When Hf3In3Al2 (P-62m, #189) is calculated with DFT (r2SCAN), the wavelength (dip in reflectance) is 390 nm and the reflectance (dip in reflectance) is 49 %.

We ran DFT (r2SCAN) on SrAu2Sn (P63/mmc) and found that its nearest neighbours (Au–Sn) is 2.84 Å and its nearest neighbours (Sr–Au) is 3.27 Å.